Calculated properties

α-cristobalite SiO$_2$(101) with a single-silanol density of 4.9 nm⁻², reaction O-AsCl2* + H2O → O-AsCl(OH)* + HCl (co-reactant's ligand exchange; following O-H* + AsCl3 → O-AsCl2* + HCl; the grafted As is bonded to one O of the surface), 1.63 nm² cell; transition-state theory on r2SCAN+rVV10 (remark: this method missed its lab check on barriers; a higher saddle may lie on the way; the products lie above the transition state); log10 of the rate of crossing the barrier in s⁻¹ (from the gas at 1 Torr, per free site, 100 °C) -0.7; log10 of the rate of crossing the barrier in s⁻¹ (from the gas at 1 Torr, per free site, 200 °C) -0.2; log10 of the rate of crossing the barrier in s⁻¹ (from the gas at 1 Torr, per free site, 300 °C) 0.1; log10 of the rate of crossing the barrier in s⁻¹ (from the gas at 1 Torr, per free site, 400 °C) 0.4; log10 of the rate constant of crossing the barrier in s⁻¹ (from the adsorbed state, 100 °C) 0.2; log10 of the rate constant of crossing the barrier in s⁻¹ (from the adsorbed state, 200 °C) 2.7
α-aluminium oxide [R$\bar{3}$c], Ga substituting for Al complexed with Si substituting for Al, in its lowest form at each charge; DFT-r2SCAN (remark: its two charges lie on unlike sites or axes; not checked against measurements); transition level above valence band (+1/-1) 6.19 eV; pressure coefficient of the transition level's height above the valence band (+1/-1) 34 meV/GPa; pressure coefficient of the transition level's depth below the conduction band (+1/-1) 15 meV/GPa
an extra Ar atom in amorphous TiN, in one cell, at the highest saddle of the easiest endless path, with nearby atoms N 2.36, N 2.37, Ti 2.37, Ti 2.39, Ti 2.48, N 2.55, N 2.60, Ti 2.72 Å away, without zero-point energy; DFT-r2SCAN (remark: not checked against measurements; the glass itself settled at a site, which makes this unsure; a most stable site has a host atom moved to another place, and a lower one may have been missed; for H in metallic glasses such barriers are mostly above the measured ones; a learned potential made the glass); activation energy of diffusion 5.33 eV
3C-carborundum [F$\bar{4}$3m], Ir substituting for Si, net spin 0 μB at charge +1 and 1 μB at charge 0; DFT-HSE06 (remark: such values missed their lab check); emission width at 0 K (hole capture at charge 0) 0.36 eV
a single Hf adatom at an A step (with a square microfacet) of Ti(0001); transition-state theory on r2SCAN+rVV10 with PBEsol's prefactor (remark: this method missed its lab check on barriers); rate per path of hopping along the step's foot (25 °C) 21 s⁻¹; rate per path of hopping along the step's foot (100 °C) 3300 s⁻¹; rate per path of hopping along the step's foot (250 °C) 1.1e+06 s⁻¹; rate per path of hopping along the step's foot (400 °C) 2.6e+07 s⁻¹
isolated Co atom dissolved interstitially in an amorphous Si-rich SiN:H dielectric (H atomic fraction 13%), mean over cells' lowest sites; r2SCAN+rVV10 on r2SCAN geometries (remark: not checked against measurements; the glass is a bond-switching model; charge or spin leaves the guest in some cells; an electronic state is unsure; inside a band); transition level above valence band (+3/+2) -0.49 eV
iridium (Ir) [Fm$\bar{3}$m], Mn–Mn solute pair (both atoms on Ir lattice sites), 108-site supercell, 4.72 Å apart, on lattice sites 4.72 Å apart, sharing 2 host neighbours, antiparallel moments; DFT-r2SCAN; change in the relaxation volume on pairing 0.0 Å³; largest displacement of a host atom 0.01 Å; Bader charge of Mn 0.99 e; shortest Mn-Ir distance 2.71 Å; displacement of Mn off the lattice site 0.00 Å
methanol adsorbed on clean TiC(100), coverage 0.82 per nm², intact; vdW-DF2; shortest bond from adsorbate O to surface Ti 2.33 Å